Calculated properties

Compound	Case	Theory	Remark	Result
the 180° domain wall on (010) in polar orthorhombic (Pca21) HfO2	with the tetragonal pattern kept and the polar layers shifted by half a cell, strained across the polar axis by 0% along a and +1.5% along b	r2SCAN+rVV10	not checked against measurements	theoretical band gap Eg (of a single domain, on the supercell's k-mesh) 4.96 eV; theoretical band gap Eg (with the walls, on the supercell's k-mesh) 4.92 eV; ΔE_VBM relative to a single domain 0.05 eV; CBM shift with respect to the single domain 0.00 eV
monoclinic (P21/c) ZrO2 with Sc on 3.12% of the cation sites and Cl on 1.56% of the anion sites	stress-free, one quasi-random Zr31ScO63Cl cell	DFT-r2SCAN	not checked against measurements	theoretical band gap Eg (counting any defect levels) 4.16 eV
P21/c-phase HfO2 with 3.12% of cation sites Al, 3.12% of cation sites Gd and 1.56% of O sites vacant to compensate charge	stress-free, one quasi-random Hf30AlGdO63 cell	DFT (LDA)	not checked against measurements; 4f levels left out	theoretical band gap Eg (counting any defect levels) 3.88 eV
monoclinic (P21/c) Hf0.5Zr0.5O2 with Gd on 6.25% of the cation sites and compensating vacancies on 1.56% of the O sites	clamped to the polar phase's (001) plane at -3% biaxial strain, in its own lowest orientation, one quasi-random Hf15Zr15Gd2O63 cell	HSE06 on r2SCAN+rVV10 geometries	not checked against measurements; 4f levels left out	theoretical band gap Eg (counting any defect levels) 5.27 eV
antipolar o-Hf0.5Zr0.5O2 (Pbca) with 3.12% Be cation substitution compensated by 1.56% vacancies on the O sublattice	stress-free, one quasi-random Zr16Hf15BeO63 cell	DFT-r2SCAN	not checked against measurements	theoretical band gap Eg (counting any defect levels) 4.41 eV
calcium and silicon co-doped AlN, rocksalt phase, at 12.5% and 12.5% of the cation sites, respectively	stress-free, one quasi-random Al36Ca6Si6N48 cell	HSE06 on r2SCAN+rVV10 geometries	this method missed its lab check	theoretical band gap Eg (counting any defect levels) 3.88 eV
antipolar o-HfO2 (Pbca) with 3.12% Sr cation substitution compensated by 1.56% vacancies on the O sublattice	clamped to the polar phase's (111) plane at +3% biaxial strain, in its own lowest orientation, one quasi-random Hf31SrO63 cell	r2SCAN+rVV10	not checked against measurements	theoretical band gap Eg (counting any defect levels) 4.65 eV
centrosymmetric orthorhombic (Pbcn) HfO2 with Si dopants on 6.25% of the metal sites	clamped to the polar phase's (111) plane at +3% biaxial strain, in its own lowest orientation, one quasi-random Hf30Si2O64 cell	DFT-PBEsol	not checked against measurements	theoretical band gap Eg (counting any defect levels) 4.54 eV
hexagonal GaN (layered, basal planes fixed flat) with site occupancies of 2.08% Zn (cation) and 2.08% O (anion)	stress-free, one quasi-random Ga47ZnN47O cell	r2SCAN+rVV10	the same calculation in HSE06 missed its lab check	theoretical band gap Eg (counting any defect levels) 1.87 eV
TiO2 in the rutile structure with S occupying 1 of the O sites in 8 formula units	stress-free, space group Cm	DFT-PBEsol	not checked against measurements	theoretical band gap Eg 1.50 eV
AbA BcB AbA BcB AbA polytype of 5-layer MoS2	sites lettered from the bottom, anions in capitals	rev-vdW-DF2	not checked against measurements	theoretical band gap Eg 0.95 eV
wurtzite AlN with B on 4.17% of the cation sites	(0001) film at -3% biaxial strain, one quasi-random Al46B2N48 cell	DFT-PBEsol	the same calculation in HSE06 missed its lab check	theoretical band gap Eg (counting any defect levels) 4.49 eV
periodic (110) heterostructure of alternating B1-phase MgO and BeO layers	1 and 1 cation planes in turn, stress-free, space group P21	DD-PBE0 on r2SCAN+rVV10 geometries	not checked against measurements; the rock-salt cell is probably only metastable	theoretical band gap Eg 8.21 eV
Pca21-phase HfO2 doped with 3.12% La and 3.12% Al (cation-site basis) and containing 1.56% compensating O vacancies (O-site basis)	stress-free, one quasi-random Hf30LaAlO63 cell	DFT-HSE06	not checked against measurements	theoretical band gap Eg (counting any defect levels) 5.20 eV
sphalerite-structure ZnO:Mg (50 at.% of cations)	stress-free, one quasi-random Zn24Mg24O48 cell	HSE06 on r2SCAN+rVV10 geometries	this method missed its lab check	theoretical band gap Eg (counting any defect levels) 3.62 eV
wurtzite GaN alloyed with Y at 8.33% of the cation sites	(0001) film at +2% biaxial strain, one quasi-random Ga44Y4N48 cell, uniform polarization reversal through the layered hexagonal structure	HSE06 on r2SCAN+rVV10 geometries	-	theoretical band gap Eg (at the transition state) 2.76 eV